DFT results

Crystal & Symmetry & Case & Theory & Remark & Theoretical smallest direct gap [eV] \\
\hline
Al$_5$PSb$_4$ (100) surface & I$\bar{4}$ & 4.7 Å thick film & HSE06 & doubtful: the gap is so narrow that the bands may be crossed or inverted & 0.485 \\